Computed values

According to mBEEF, Au<sub>7</sub>Pd<sub>5</sub> (C2/m) (remark: doubtful: it includes the strain energy of another functional's geometry) has a formation energy from the elements of -0.1 eV atom⁻¹.
According to r2SCAN, neutral antisite Ga on the Zn sublattice in Ga<sub>3</sub>ZnLa (I4mm) (25-atom cell, from the pure elements) has an E<sub>f</sub> of 0.1 eV.
At the PBEsol level, Fe5Ir6Ga (C2/m) (remark: not the ground state) shows a density ρ of 16.31 g/cm³, an avg. NN distance r<sub>NN</sub> of 2.561 Å, a length of lattice vector a of 12.84 Å, a lattice parameter b of 5.352 Å, a cell parameter along the c axis of 4.457 Å and a conventional unit-cell parameter β of 93.17 °.
According to r2SCAN, neutral antisite Al on the La sublattice in Al<sub>4</sub>ZnCu<sub>3</sub>La<sub>2</sub> (P-4m2) (30-atom cell) has an average outward breathing displacement of the defect's nearest neighbours of -0.009 Å and a maximum change in position of a host atom of 0.263 Å.
At the PET-OMat-S (machine-learned potential) level, Zn substituting for Ge in chalcopyrite CdGeP2 (I-42d) (1 in 8) shows a substitutional energy of 0.6 eV.
According to HSE06, a (010)-oriented slab of CoIr (about 8 Å thick ({0001} on the underlying hexagonal axes), with Ni for the outermost Co) has a total magnetic moment per atom of 1.0 μ_B/atom.
According to r2SCAN, In<sub>6</sub>Ag<sub>6</sub>Ca (C2/m) has a length of lattice vector a of 11.38 Å, a lattice parameter b of 9.663 Å and a cell parameter along the c axis of 5.789 Å.
At the HSE06 level, the neutral Ar interstitial in Sn<sub>5</sub>Ni<sub>5</sub>Ta<sub>4</sub> (I-4) (28-atom cell) shows a calculated width of the largest electronic gap close to E<sub>F</sub> of 0.525 eV and a calculated gap between the highest occupied and lowest unoccupied levels of 0.525 eV.
At the r2SCAN+D3(BJ) level, ordered Zr<sub>0.5</sub>Ti<sub>0.5</sub>Se<sub>1.25</sub>S<sub>0.75</sub> (Cm) shows a density ρ of 4.681 g/cm³, an avg. NN distance r<sub>NN</sub> of 2.504 Å, a length of lattice vector a of 12.00 Å, a lattice parameter b of 7.248 Å, a cell parameter along the c axis of 8.625 Å and a conventional unit-cell parameter β of 133.3 °.
According to HSE06, a (1 1 0) slab of ordered Hf<sub>0.4</sub>Zr<sub>0.4</sub>Ti<sub>0.2</sub>N (I4mm) (6.7 Å film) (remark: doubtful: it includes the strain energy of another functional's geometry) has a specific surface energy of 1.5 J/m^2.
At the r2SCAN level, the neutral P vacancy in Na<sub>2</sub>FrP (Pmmn) (32-atom cell, from the pure elements) shows an E<sub>f</sub> of 2.8 eV.
According to PBEsol, a (1 0 1) slab of GaPt<sub>3</sub> (I4/mcm) (6.7 Å film) has a specific surface energy of 1.8 J/m^2.
At the PBEsol level, ordered Zn<sub>1.5</sub>Cd<sub>0.5</sub>GaNO<sub>2</sub> (P1) shows a cell volume per atom of 12 Å³ per atom.
At the r2SCAN+SOC level, Pd on the Pt site in AgPt<sub>2</sub>Se<sub>4</sub> (I4<sub>1</sub>/amd) (1 in 8) shows a density of states within about 0.4 eV of the Fermi energy of 0.463 states/eV per atom.
According to PET-MAD-S 1.6 (machine-learned potential), a neutral La interstitial in La<sub>3</sub>SeS<sub>2</sub> (P-3m1) (24-atom cell, from the pure elements) has an E<sub>f</sub> of 5.3 eV.
According to LDA, the (001) surface of SrCa2Te3 (Immm) (6.8 Å film) has an ionization potential (IP) of 4.2 eV.